Calculated properties

crystal  space group  theory  remark  result
Mg5O2(AsO4)2  P-1  r²SCAN+U  -  shear modulus 44 GPa; Young's modulus 107 GPa
Tm2Te4O11  C2/c  DD-RSH-CAM  4f levels left out  calculated energy band gap 5.6 eV